- Ru(CO)2 adsorbed on Ru(0001) precovered with 11.8 O per nm², 1.02 nm² cell: optB88-vdW//rev-vdW-DF2 (remark: the same calculation in rev-vdW-DF2 missed its lab check on clean surfaces; a ligand is bound by another atom than usual) coverage-induced change in adsorption energy from the clean surface (positive if weaker) 1.13 eV
- clean Cu(111) surface, C atom (bonded to 3 H and C; one of 3 alike) of intact adsorbed tBuNH2, coverage 1.14 per nm²: r2SCAN on r2SCAN+rVV10 geometries initial-state Bader charge of C (no core hole) 0.02 e, full span of initial-state C 1s XPS shifts within the set of like atoms (highest − lowest) 0.21 eV
- loss of one F atom from adsorbed CH$_{3}$F to the Co/Si-terminated CoSi$_{2}$(110) surface, leaving CH$_{3}$* and F*: r2SCAN+rVV10//rev-vdW-DF2 (remark: not checked against measurements) surface reaction energy ΔE, each adsorbate in its own cell -2.01 eV
- Ni2Al3 [P-3m1], interstitial Cl, another low site, Cl takes a site of Ni and pushes that atom out, Cl next to 4 Al, host Ni displaced off the lattice sites, 0.69 Å from the nearest ideal Ni site: r²SCAN d$_{min}$(Cl-Al) 2.12 Å
- an adlayer of SiF on Ir(100), 1.19 nm² cell: RPBE//rev-vdW-DF2 (remark: at best metastable in rev-vdW-DF2; a forced packing, past saturation) mean formation energy per adsorbate at 14.3 per nm², referenced to HF(g), SiH$_{4}$(g) and H$_{2}$(g) -1.89 eV
- clean anatase TiO$_{2}$(101) surface, Al atom (in CH3Al; bonded to C, and to 3 O of the surface) of the adsorbed product of the step AlMe2* → AlMe* + Me* (earlier: AlMe3 monomer dissociates at its bond to Me), coverage 0.86 per nm²: r2SCAN ΔSCF on r2SCAN+rVV10 geometries (remark: its lab check passed, but had no case like this; its calibration, in a metal, may not carry over; the product may have lower forms) BE(Al 2p3/2) relative to E$_{vac}$ of the surface prior to adsorption (single-line experimental calibration) 79.21 eV
- fourth intermediate in the aqueous cleavage of the Hf-O bond of Hf(OH)3-OHf(OH)3 (a cluster model of HfO2) by H3PO4, 2 further explicit waters, etchant at 1 mol/L, a path on which the metal first binds the new group; at this point: with the bond whole and a new group other than water on the metal: B3LYP-D4/C-PCM Hf-O bond distance (bond to the leaving group) 2.093 Å
- C-type (bixbyite) In$_{2}$O$_{3}$(111) without adsorbates, Si atom (in Cl3Si; bonded to 3 Cl, and to O of the surface) of reacted SiCl4 (split into Cl3Si (on O) and Cl (on In)), coverage 0.56 per nm²: r2SCAN+rVV10 (remark: other products may be lower) shortest Si–Cl bond length 2.01 Å, longest Si–Cl bond length 2.10 Å, bond length between adsorbate Si and surface O 1.60 Å, vertical distance above the highest heavy atom of the adsorbate-free surface 1.7 Å
- h-BN [P63/mmc], Al on B's site next to Si on B's site, at the measured lattice, charge 0, spin 1/2, about C1 symmetry, nucleus: N with 2 B at 1.43 to 1.44 Å and 1 Si at 1.71 Å, 1.71 Å from the atom with the most spin: DD-PBE0 on HSE06 geometries isotropic part of the nitrogen-14 hyperfine tensor 18.5 MHz, dipolar hyperfine coupling T of ¹⁴N (A∥ = A$_{iso}$ + 2T) 2.88 MHz, quadrupolar coupling constant C$_{Q}$ for nitrogen-14 -1.02 MHz, net unpaired spin inside the atomic Voronoi polyhedron 0.054 electrons
- CF$_{2}$/α-Al$_{2}$O$_{3}$(0001), hydroxylated (terminal OH: 5.1 nm⁻², bridging OH: 5.1 nm⁻²), coverage 0.73 per nm², reacted: CHF2 (with H from the surface, on O): HSE06-D3//r2SCAN+rVV10 (remark: not checked against measurements; other products may be lower) energy change on reactive adsorption of the gas-phase molecule (negative if exothermic) -3.18 eV
- isolated neutral La–Re atom pair, lowest electronic state found, relative to the separate atoms: scalar-relativistic ωB97M-V (remark: not checked against measurements) interaction energy at a separation of 0.9 Å 504.0 eV, interaction energy at a separation of 1 Å 312.5 eV
- H-terminated Si$_{0.5}$Ge$_{0.5}$(100)-(2×1) with one H per dimer atom, etch step H2O2(g) → H2O (near the surface, with no covalent bond to it) + O (on a further Ge and its neighbour Ge), with the surface's Ge-Ge and Ge-Ge parted (the first reaction of H2O2 near the Ge-Ge back bond of (*Ge)(*Si)(*SiH)GeH), near the site: one Ge that starts bonded to Si at 2.38, Ge at 2.44, Ge at 2.44 and Ge at 2.46 Å, 1.22 nm² cell: transition-state theory on r2SCAN+rVV10 (remark: this method missed its lab check on barriers; another bond may react more easily; one random arrangement of the alloy) log₁₀ of the barrier-crossing rate (s⁻¹ per free site) from the gas phase at 25 °C and 1 Torr -4.5, log₁₀ of the barrier-crossing rate (s⁻¹ per free site) from the gas phase at 250 °C and 1 Torr -1.2, log₁₀ of the barrier-crossing rate (s⁻¹ per free site) from the gas phase at 600 °C and 1 Torr 0.8, log10 of the forward rate constant (s⁻¹) at 25 °C, starting from the adsorbed reactant 0.3, log10 of the forward rate constant (s⁻¹) at 250 °C, starting from the adsorbed reactant 5.3, log10 of the forward rate constant (s⁻¹) at 600 °C, starting from the adsorbed reactant 8.0
- a-In–Ga–Zn–O with cation ratio In:Ga:Zn = 3:2:1, Ga atom (neighbours O at 1.83, 1.83, 1.84 and 1.88 Å; nearest metal Ga at 2.91 Å), defect-free, quenched sample 3: HSE06 ΔSCF on r2SCAN geometries (remark: not checked against measurements; a learned potential made the glass) ΔBE(Ga 2p) relative to the Ga mean in the defect-free film -0.04 eV
- MgZnO2 (Pmc21) with In on 12.5% of the Zn sites (2.6×10²¹ cm⁻³), ordered alloy, periodic array of neutral dopants, at the undoped r2SCAN lattice, no spin-orbit coupling: r²SCAN (remark: the same calculation in HSE06 missed its lab check) calculated shift in bandgap energy from the undoped to the doped crystal (host-like band edges) -0.296 eV
- the intermediate in the aqueous cleavage of the Si-C bond of SiF3-CH2CH2SiH3 (a cluster model of SiC or SiCO) by F⁻, 3 further explicit waters, etchant at 1 mol/L, associative path; at this point: adduct: ωB97M-V/SMD//B3LYP-D4 Si–C(leaving group) Wiberg bond index 0.70, charge of the central Si in Knizia's intrinsic atomic orbital scheme 1.89 e, IAO charge on the leaving C -0.72 e, new-bond Si–O Wiberg index 0.31
- Al3Sc [Pm-3m], randomly placed Zr atoms on Sc sites, 2.9 per 100 lattice sites, or 12% of the Sc sites, atoms at rest, averaged over directions: r2SCAN + Kubo-Greenwood on PBEsol geometries (remark: over 15% unsure, as the sampled cells differ; the extrapolation to zero broadening is over 20% unsure) ρ$_{res}$ 4.3 μΩ·cm, ratio of residual resistivity ρ$_{0}$ to defect content 1.5 μΩ cm per % of sites
- reaction MoCp(CO)2(NO)* + H* → Mo(CO)2(NO)* + CpH* on Mo(321) precovered with 10.8 H per nm², 1.67 nm² cell: rev-vdW-DF2 (remark: this method missed its lab check on clean surfaces' barriers; the layer rearranges into a higher form than its reference, and a lower one may exist; only an estimate, as no saddle converged; the clean surface's cell may differ in width; the clean surface's value is doubtful; further bonds break past the saddle) transition-state energy relative to that on the clean surface, both referenced to the gas phase 3.32 eV
- AlN (aluminum nitride) [F$\bar{4}$3m], As_Al at the (111) intrinsic stacking fault, charge 0: HSE06 on r2SCAN geometries (VASP) (remark: not checked against measurements; a lower structure may be missing) segregation energy at the site closest to the fault plane (negative = bound) 0.111 eV, segregation energy at the lowest-energy site near the fault (negative = bound) -0.196 eV
- amorphous HfO$_{2}$ with a surface OH density of 6.7 nm⁻², surface Hf atom (bonded to 6 O, and to Se of the adsorbate; 3.3 Å below the adsorbate-free surface's top heavy atom) beside intact adsorbed H2Se, coverage 0.84 per nm²: r2SCAN ΔSCF on r2SCAN+rVV10 geometries (remark: its lab check passed, but had no case like this; one small patch, and a learned potential made the glass; its calibration, in a metal, may not carry over; less sure for a transition metal in a compound) BE(Hf 4f7/2) relative to E$_{vac}$ of the surface prior to adsorption (single-line experimental calibration) 20.76 eV
- gaseous SiH2F(NsBu2), name: (di-sec-butylamino)fluorosilane: G0W0@ωB97X-D3(BJ)//ωB97X-D3(BJ) BE of occupied level 7 (levels counted from the highest, degeneracies grouped) 12.9 eV, BE of occupied level 8 (levels counted from the highest, degeneracies grouped) 13.4 eV, BE of occupied level 9 (levels counted from the highest, degeneracies grouped) 13.8 eV, BE of occupied level 10 (levels counted from the highest, degeneracies grouped) 14.3 eV, BE of occupied level 11 (levels counted from the highest, degeneracies grouped) 14.8 eV, BE of occupied level 12 (levels counted from the highest, degeneracies grouped) 14.8 eV
- alpha-PbO$_{2}$-type polymorph of TiO$_{2}$ with 4 zinc and 8 antimony co-substituted for titanium in every 12 formula units, lowest arrangement found, stress-free: r2SCAN+rVV10 (remark: this method missed its lab check; these methods wrongly put other TiO2 phases below rutile; the α-PbO2-type cell's phonons weren't tested) total energy with respect to the rutile phase 161.9 meV per formula unit
- HfO$_{2}$:(Y,V) in the polar Pca2₁ phase, on 3.12% and 3.12% of cation sites respectively, stress-free, one quasi-random Hf30YVO64 cell: GGA-PBEsol (remark: not checked against measurements) calculated band-gap energy (counting any defect levels) 1.62 eV
- HfSi(210) surface reaction HCN* → CN* + H* (Si-terminated slab, cell edges b < c < a): RPBE//rev-vdW-DF2 (remark: not checked against measurements) surface reaction energy ΔE, each adsorbate in its own cell 0.24 eV
- C-type Y$_{2}$O$_{3}$, Fe diffusing interstitially, path: the lowest for long-range travel, charge 0: r²SCAN (remark: a rival form or path lies close; the supercell may bias an open shell's anisotropy; not checked against measurements) dE_m/dε for in-plane biaxial strain, (001) plane (ε > 0 in tension, min. over orientations) -45 meV/%, dE_m/dε for in-plane biaxial strain, (001) plane (ε > 0 in tension, max. over orientations) 13 meV/%, smallest signed change in migration barrier per unit tensile strain over all orientations, uniaxial stress along [110] -54 meV/%, largest (most positive) strain coefficient of the migration energy among orientations, under uniaxial tension along [110] 44 meV/%